Computed values

| Crystal | Symmetry | Functional | Remark | ΔE$_f$ [eV per atom] | measured |
|---|---|---|---|---|---|
| Y$_3$Sc$_2$Al$_3$N$_8$ | Cm | PBEsol | - | -1.55 | - |
| ZrN | P$\bar{6}$m2 | AM05 | doubtful: it includes the strain energy of another functional's geometry | -1.65 | ZrN (Fm-3m): formation enthalpy = -87 kcal/mol, or -1.89 eV/atom (298 K) |
| Er$_2$MnB$_4$ | Ibam | PBE | - | 0.03 | - |
| Ni$_2$ZnPb | Fm$\bar{3}$m | revPBE | - | 0.10 | - |
| AgTlVO$_4$ | Pnma | PBE+U | - | -1.54 | - |
| TlO4F | F-43m | PBEsol | doubtful: it includes the strain energy of another functional's geometry | 1.11 | - |
| YGaO$_3$ | R3c | MACE-MPA-0 (machine-learned potential) | - | -2.80 | - |
| SnO$_2$ | C222$_1$ | r²SCAN | doubtful: it includes the strain energy of another functional's geometry | -1.44 | SnO2 (tetragonal, P42/mnm): formation enthalpy = -577.6 kJ/mol, or -1.995 eV/atom (298.15 K) |
| LaScIn6 | P4/mmm | PBE | doubtful: it includes the strain energy of another functional's geometry | -0.38 | - |
| Sr$_3$InCoO$_6$ | R$\bar{3}$c | PBE+U | - | -2.51 | - |
| FeZnTe$_2$ | R3m | LDA | not the ground state | 0.07 | - |
| Ca$_3$ZnO$_4$ | Imm2 | PBEsol | doubtful: it includes the strain energy of another functional's geometry | -2.52 | - |
| ordered Sc$_{0.5}$Al$_{0.5}$N | R$\bar{3}$m | r²SCAN | doubtful: it includes the strain energy of another functional's geometry | -1.76 | - |
| BeSO$_4$ | F$\bar{4}$3m | MACE-MPA-0 (machine-learned potential) | - | -1.94 | BeSO4 (α, I-4): formation enthalpy = -288.05 kcal/mol, or -2.0818 eV/atom (298 K) |
| GeHf$_5$N$_8$ | Pm | PET-MAD-S 1.6 (machine-learned potential) | - | -1.45 | - |
| Pb$_2$SnTiO$_6$ | R3m | PBE | doubtful: it includes the strain energy of another functional's geometry | -1.77 | - |
| MgPbSn | Fmmm | LDA | - | -0.05 | - |
| Hg$_2$Zn$_5$S$_6$Te | R3m | PET-OMat-S (machine-learned potential) | - | -0.52 | - |
| BaPbRu2O6 | P4/nbm | LAK | doubtful: it includes the strain energy of another functional's geometry | -1.69 | - |
| SnBiInTe$_4$ | R3m | rev-vdW-DF2 | - | -0.25 | - |
| ScB$_3$N$_4$ | Imm2 | PET-MAD-S 1.6 (machine-learned potential) | doubtful: it includes the strain energy of another functional's geometry | -0.63 | - |
| Au2BiGaO4 | P-3m1 | PBEsol | - | -0.84 | - |
| Co3VPO8 | C2/m | PBE+U | - | -2.01 | - |
| TaVMoC$_3$ | P3m1 | PBEsol | - | -0.36 | - |